DFT results

1. W (110), bare, reaction Mo(CO)6 → Mo(CO)5* + CO* at a full inhibitor layer of (dimethylamino)dimethyl(octyl)silane (bound by SiMe2(nOct)(NMe2) → SiC11H26N* + CH3*; 1.3 per nm²), 1.48 nm² cell, gas at 10 Pa: transition-state theory on optB88-vdW//r2SCAN+rVV10 (remark: not checked against measurements; from a constrained structure, not a true saddle; the inhibitors move aside, over an unknown barrier; the rate leaves out the wait in a deeper state, so may be far too fast; the top may be a constrained point on the way into the layer; with estimated vibrations) Arrhenius activation energy of the reaction from the adsorbed state (250 °C) 0.73 eV, log10 of the rate constant of the reaction from the adsorbed state in s⁻¹ (250 °C) 5.0, log10 of the reverse rate constant in s⁻¹ (250 °C) -12.7, log10 of the reaction probability per collision (250 °C) -4.4
2. a-HfO$_{2}$ with a surface OH coverage of 6.7 per nm², reaction [C7H5O2]* + HfCl4 → Cl* + [C7H5O2]HfCl3* at a full inhibitor layer of benzoic acid (bound by PhCOOH + OH* → C7H5O2* + H2O; 5.0 per nm²), 1.19 nm² cell, gas at 10 Pa: transition-state theory on rev-vdW-DF2//r2SCAN+rVV10 (remark: not checked against measurements; from a constrained structure, not a true saddle; one patch of a glass that a learned potential made; with estimated vibrations) Arrhenius activation energy of the reaction from the adsorbed state (250 °C) 3.71 eV, log10 of the rate constant of the reaction from the adsorbed state in s⁻¹ (250 °C) -24.3, log10 of the reaction probability per collision (250 °C) -38.2
3. (101) surface of α-cristobalite SiO$_{2}$ with 4.9 single Si-OH groups per nm², reaction Ru(tmm)(CO)3 → Ru(tmm)(CO)2* + CO (Ru(tmm)(CO)3 = tricarbonyl(trimethylenemethane)ruthenium) at a full inhibitor layer of (dimethylamino)trimethylsilane (bound by SiMe3(NMe2) + H* → SiC3H9* + C2H7N; 2.5 per nm²), 1.63 nm² cell, gas at 10 Pa: transition-state theory on rev-vdW-DF2//r2SCAN+rVV10 (remark: not checked against measurements; with estimated vibrations) Arrhenius activation energy of the reaction from the adsorbed state (250 °C) 2.72 eV, log10 of the rate constant of the reaction from the adsorbed state in s⁻¹ (250 °C) -12.6, log10 of the reverse rate constant in s⁻¹ (250 °C) 8.9, log10 of the reaction probability per collision (250 °C) -27.4